Formula & Space group & Case & Method & Remark & Result \\
\hline
YPd5Ga & P4/mmm & neutral Y vacancy, 28-atom cell, from the pure elements & PET-OMAD-S (machine-learned potential) & - & formation energy 5.33 eV \\
LiAlSe2 & I-42d & (110) surface, 4.1 Å film & DFT-r2SCAN & - & ionization energy 6.52 eV \\
Pt3Au12Ag & P4/mmm & - & DFT-HSE06 & - & density of states within about 0.4 eV of the Fermi level 0.251 states/eV per atom \\
AlTi$_2$ & P6$_3$/mmc & neutral Ti$_\text{Al}$ center, 36-atom supercell, Al-rich conditions & DFT (LDA) & doubtful: it includes the strain energy of another functional's geometry & formation energy 1.73 eV \\